crystal & space group & system & theory & remark & result \\
\hline
atomic F adlayer on the Si-terminated ZrSi2(021) surface (c < a < b) & - & 0.92 nm² cell & rev-vdW-DF2 & - & work function (1.1 per nm²) 4.92 eV; mean Bader charge per adsorbate (1.1 per nm²) -0.86 e \\
cubic molybdenum & Im-3m, no. 229 & unsupported Ø 1.26 nm nanowire with [100] axial orientation, made, 25 atoms per repeat & PBEsol on rescaled r²SCAN geometries & this method missed its lab check on elements' work functions & work function 4.26 eV \\
Pd(110) + 2.3 Cl/nm² (adsorbed on the bare surface) & - & 0.86 nm² cell & r²SCAN+rVV10 & its electronic state is in doubt; r2SCAN+rVV10's magnetism here may be an artefact; this method missed its lab check on level shifts & work function 5.48 eV; change in work function from the unmodified surface 0.74 eV \\
Rh & Fm-3m & free-standing 0.95 nm thick (100) film, 5 atomic layers & PBEsol on rescaled r²SCAN geometries & this method missed its lab check on elements' work functions & work function 5.23 eV \\
H adsorbed on clean NiAl(110), coverage 17.3 nm⁻² & - & 0.92 nm² cell & r²SCAN+rVV10 & this method missed its lab check on level shifts & work function 4.51 eV; change in work function from the unmodified surface -0.37 eV \\
Al(110) + 13.3 O/nm² (adsorbed on the bare surface) & - & 0.90 nm² cell & r²SCAN+rVV10 & a rebuilt layer, which a real surface needn't reach; this method missed its lab check on level shifts & work function 4.38 eV; change in work function from the unmodified surface 0.20 eV \\
Al(CH3)/Ru(0001) & - & 1.02 nm² cell & rev-vdW-DF2 & lies above a mixture of thinner and denser layers in rev-vdW-DF2 & work function (2.9 per nm²) 4.77 eV; mean Bader charge per adsorbate (2.9 per nm²) 1.08 e; work function (3.9 per nm²) 4.74 eV; mean Bader charge per adsorbate (3.9 per nm²) 1.09 e \\
clean TiN(100) & - & 1.16 nm² cell & r²SCAN+rVV10 & - & work function 2.79 eV \\
initially bare cubic TaN(100) after substitution of 5.2 N per nm², each by 3 Cl & - & 0.77 nm² cell & RPBE//r²SCAN+rVV10 & a rebuilt layer, which a real surface needn't reach; r2SCAN+rVV10's magnetism here may be an artefact; the slab may be too thin; the starting surface has a lower form & work function 4.07 eV; change in work function from the unmodified surface 1.12 eV \\
tetragonal copper dialuminide & I4/mcm, no. 140 & freestanding (110) thin film (t = 0.99 nm), 9 atomic layers, both faces Al-terminated and cut 1.35 Å above the next Al layer & PBEsol on rescaled r²SCAN geometries & this method missed its lab check on elements' work functions & work function 4.44 eV \\
cubic iridium & Fm-3m, no. 225 & unsupported Ø 0.43 nm nanowire with [100] axial orientation, made, 4 atoms per repeat & r²SCAN & this method missed its lab check on elements' work functions; magnetic here, unlike the bulk, perhaps spuriously & work function 4.92 eV \\
Me-amd overlayer on the mixed Co/Si-terminated (110) face of CoSi2 & - & 1.21 nm² cell, Me-amd: N,N'-dimethylacetamidinate & rev-vdW-DF2 & the surface itself rearranges; a forced packing, past saturation & work function (4.1 per nm²) 2.36 eV; mean Bader charge per adsorbate (4.1 per nm²) -0.75 e \\
lone Au atom on a substrate-free pristine 1T-TiS2 single layer & - & where it lands, in a periodic sheet of 48 atoms & r²SCAN+rVV10 & - & work function (on the atom's side) 5.47 eV \\
adsorbed layer of C atoms on Si-terminated C54-TiSi2(111) & - & 1.36 nm² cell & rev-vdW-DF2 & lies above a mixture of thinner and denser layers in rev-vdW-DF2 & work function (2.2 per nm²) 4.76 eV; mean Bader charge per adsorbate (2.2 per nm²) -2.25 e \\
Cp-covered Al/Co-terminated CoAl(110) & - & 0.91 nm² cell & rev-vdW-DF2 & at best metastable in rev-vdW-DF2; a forced packing, past saturation & work function (5.5 per nm²) 4.06 eV; mean Bader charge per adsorbate (5.5 per nm²) -0.57 e \\
CN adlayer/HfSi(210) (Si-terminated, b < c < a) & - & 1.07 nm² cell & rev-vdW-DF2 & the surface itself rearranges & work function (6.5 per nm²) 6.02 eV; mean Bader charge per adsorbate (6.5 per nm²) -1.09 e \\
RuAl & Pm-3m & free-standing 2.95 nm thick (110) film, 14 atomic layers, with 7.9 F atoms/nm² adsorbed in an ordered layer on the top face & RPBE on rescaled r²SCAN geometries & this method missed its lab check on elements' work functions & work function (mean of the top and bottom faces) 4.79 eV \\
bare copper(111) & - & inhibitor layer of hexafluoroacetylacetone (enol) (bound by Hhfac → C5HO2F6* + ½ H2), 1.48 nm² cell, 0.7 molecules per nm² & r²SCAN+rVV10 & - & work function 4.74 eV \\
hexagonal cobalt metal & P6_3/mmc, no. 194 & freestanding (0001) thin film (t = 0.4 nm), 2 atomic layers & GGA-PBEsol & this method missed its lab check on elements' work functions & work function 5.15 eV \\
SiCl/Pt(111) & - & 1.29 nm² cell & rev-vdW-DF2 & - & work function (7.0 per nm²) 5.32 eV; mean Bader charge per adsorbate (7.0 per nm²) 1.25 e \\
pseudomorphic Ta/Hf(0001) & - & 1 monolayer & r²SCAN+rVV10 & the slab's magnetism may be an artefact & work function 4.65 eV; shortest distance from the first layer to substrate Hf 2.91 Å; magnitude of the top layer's Hirshfeld spin moment per atom 0.33 μB; top layer's d-band centre relative to the Fermi level 0.89 eV \\
cubic scandium trialuminide & Pm-3m, no. 221 & unsupported Ø 0.92 nm nanowire with [100] axial orientation, made, 16 atoms per repeat, as Al12Sc4 & r²SCAN & this method missed its lab check on elements' work functions & work function 3.74 eV \\
SiH3 adlayer on the Si-terminated WSi2(112) surface (tetragonal phase) & - & 1.24 nm² cell & rev-vdW-DF2 & - & work function (2.4 per nm²) 4.69 eV; mean Bader charge per adsorbate (2.4 per nm²) 0.06 e; work function (3.2 per nm²) 4.73 eV; mean Bader charge per adsorbate (3.2 per nm²) 0.06 e; work function (4.0 per nm²) 4.78 eV; mean Bader charge per adsorbate (4.0 per nm²) 0.06 e \\
WC & P-6m2 & free-standing 0.43 nm diameter [2-1-10] nanowire, 4 atoms per repeat, as W2C2 & PBEsol on rescaled r²SCAN geometries & this method missed its lab check on elements' work functions; partly reconstructed from the ideal cut & work function 4.48 eV \\